non-crystalline In–Ga–Zn oxide with [In]:[Ga]:[Zn] = 2:1:2, O atom (bonded to 2 In and 1 Zn; 3.04 Å from the defect) at an O vacancy (charge 0; the missing O was bonded to 1 In, 1 Ga and 2 Zn; nearest metals Zn at 1.6 Å, Ga at 1.8 Å, Zn at 1.8 Å, In at 2.9 Å and Zn at 3.4 Å) by LAK on r²SCAN geometries (remark: such values missed their lab check; a learned potential made the glass) -> ¹⁷O quadrupolar coupling constant C_Q 3.76 MHz
the aqueous cleavage of the Ti-N bond of Ti(OH)3-NHTi(OH)3 (a cluster model of the oxidised surface of a nitride of Ti) by Cl⁻, 3 further explicit waters, etchant at 1 mol/L, a path on which the metal first binds the new group by ωB97M-V/C-PCM//B3LYP-D4 (remark: this method missed its lab check; includes the metal's uptake of water; the metal may hold too few waters; forms with a further bridge, which can be much lower, were left out) -> ΔG of the product complex vs. separated reactants (25 °C) -67.9 kJ mol⁻¹